First-principles data

[HSE06@PBE] trigonal Mo4S5Se3 (P3m1, #156), +1% biaxial strain parallel to (0001): computed band gap Eg = 0.88 eV